Simulation summary

Q: What does r2SCAN+rVV10 give for the Fe₃Al₂Si₄(001) [Cmcm]/GaS(0001) [P6₃/mmc] interface?
A: The shortest distance across the interface is 2.17 Å and the interface dipole potential is -0.269 eV.

Task: estimate the r2SCAN+rVV10 result for Pnnm CaCl2(110) on Fd-3m Si(100).
Answer: shortest distance across the interface 2.30 Å and interface dipole potential -0.233 eV